Calculated properties

Within PET-OMat-S+D3(BJ) (machine-learned potential), hexagonal SnMoS₄ in P-6m2 (+2% biaxial strain in the (0001) plane) is found to have a volume per atom of 20.2 Å³/atom.
Within DFT-LDA, tetragonal ordered In₀.₅Ga₀.₅Te in I4/mcm (at 4 GPa, started as P4/ncc) is found to have a volume per atom of 25.0 Å³/atom.
Within DFT (PBEsol), orthorhombic ordered SrHf₀.₅Zr₀.₅O₃ in Pmma is found to have a volume per atom of 13.6 Å³/atom.
Within SCAN, cubic ordered BeSe₀.₂₅S₀.₇₅ in P-43m is found to have a volume per atom of 15.1 Å³/atom.
Within PET-OMAD-S (machine-learned potential), orthorhombic ordered Hf₀.₅Zr₀.₅SiO₄ in C222 (-0.5% uniaxial strain along [100]) is found to have a volume per atom of 11.3 Å³/atom.
Within vdW-DF-cx, orthorhombic Ti₂IrCo₂Al in Amm2 (-0.75% biaxial strain in the (100) plane) is found to have a volume per atom of 13.2 Å³/atom.
K3BaSe2Br in P4/mmm was studied in DFT (PBEsol), where its volume per atom equals 39.2 Å³/atom.
rhombohedral ordered AlP₀.₇₅Sb₀.₂₅ in R3m (-1% uniaxial strain along [0001]) was studied in PET-MAD-S 1.6+D3(BJ) (machine-learned potential), where its volume per atom equals 22.1 Å³/atom.